Simulation summary

MnP-type nickel monogermanide was studied in DFT-r2SCAN, where its bulk modulus B equals 149 GPa. a (023)-oriented orthorhombic Hf₄SiN₂ surface [Cmcm] was studied in DFT-r2SCAN, where its electron work function equals 3.5 eV. Within r²SCAN, with independent particles, A15 Zr₃Sn is found to have a k_film(193 nm) of 2.19 and a thin-film refractive index (n) at λ = 193 nm of 1.81. rhombohedral Zr₂CN [R3̄m] was studied in DFT-r2SCAN, where its bulk modulus B equals 247 GPa. Ni2BiS [P4/nmm] was studied in DFT-r2SCAN, where its heat of formation equals 0.0 eV/atom. trigonal ordered Mg₀.₁₂₅Zn₀.₈₇₅O [P3m1] was studied in r²SCAN+rVV10, where its average volume per atom equals 12 Å³/atom. monoclinic LiCaMgSiN₃ [C2/m] was studied in DFT-r2SCAN, where its average volume per atom equals 12 Å³/atom. pyrochlore LHO was studied in PBEsol, on the structure from r²SCAN, of the electrons alone, at long wavelengths, where its refractive index calculated with the PBEsol functional equals 2.166 and its PBEsol-calculated refractive-index anisotropy Δn equals 0.000. Within r²SCANh, tetragonal MgHgZn₂S₄ [I4̄] is found to have a static relative permittivity of 10. monoclinic TiGe₂O₆ [C2/c] was studied in DFT-r2SCAN, where its crystal density equals 4.15 g/cm³, its energy relative to the most stable decomposition products equals 51 meV/atom and its E_coh per atom equals 5.55 eV/atom. Within time-dependent r²SCAN, orthorhombic CaNiSi₂ [Cmcm] is found to have a main EELS peak energy (TDDFT) of 16.6 eV. Within DFT-HSE06, tetragonal FeIrO₄ [I4₁md] (temperature: 300) is found to have a four-phonon scattering rate normalized to the total rate for heat-carrying phonons at 300 K (BTE at the HSE06 level) of 3.6 % and a mean free path above which phonons carry half of the heat at 300 K (Boltzmann transport, HSE06) of 69.0 nm.